Computed values

chalconatronite (Na2Cu(CO3)2·3H2O)
functional: r2SCAN+U+rVV10
Cu local moment: 0.69 μ_B

C12H22O2 in P2_1
functional: r2SCAN+rVV10 shifted to the HSE06 gap
refractive index at 589 nm at 43° to the c axis: 1.59
real part of the refractive index at 589 nm with the electric field 40° off the a axis: 1.63
index of refraction along b at a wavelength of 589 nm: 1.63

CaGePtSi in Cmcm
functional: r²SCAN
unscreened free-carrier plasma energy ħω_p: 5.00 eV
lowest principal unscreened plasma frequency: 3.40 eV
energy of the lowest plasmon mode: 16.63 eV
LSPR quality factor −ε′/ε″ (λ = 633 nm): 0.13
opaque-surface solar absorptance α_sol: 44 %
luminous transmittance T_lum for a 10 nm thin film: 42 %

Br3Hg3Sb in Pm
functional: HSE06
calculated Eg: 1.13 eV

Mn-Ru-Ir compound MnRuIr2 in P4/mmm
functional: r²SCAN
shear modulus G: 165 GPa
Young's modulus E: 409 GPa
negative ratio of transverse to axial strain: 0.24
D_calc: 16.3 g/cm^3
bulk modulus of elasticity: 264 GPa
Ranganathan–Ostoja-Starzewski anisotropy index: 0.47

Y-Au-Ga compound Y3Au2Ga3 in Cmcm
functional: r²SCAN
K0: 91 GPa

Pt-Ag-Zn compound PtAgZn6 in P-6m2
functional: r²SCAN
volume per atom: 14.3 A^3/atom

potassium protactinium neptunium selenide K2PaNpSe4 in P2/m
functional: r2SCAN+rVV10
avg. Bader vol. (K): 21.2 Å^3
avg. Bader vol. (Pa): 22.7 Å^3
avg. Bader vol. (Np): 22.6 Å^3
avg. Bader vol. (Se): 37.1 Å^3

Sc-Ti-Zn compound Sc2TiZn in P4/mmm
functional: r²SCAN
ΔHf: -0.15 eV per atom

Mn3O24P6Sb2Ti in P1
functional: r2SCAN+U
energy above hull (E_hull): 68 meV atom⁻¹
D_calc: 3.65 g/cm^3
SOC-corrected formation energy: -2.335 eV per atom

Hf-Zr-Cu-Ga compound HfZrCu2Ga2 in P-6m2
functional: r²SCAN
product of resistivity and electron mean free path along the least favourable axis: 51.4 ×10⁻¹⁶ Ω m²

La3TlC in Pm-3m
functional: r²SCAN
interband part of Im ε(ω) at a photon energy of 3 eV: 8.7
interband part of Im ε(ω) at a photon energy of 5 eV: 6.0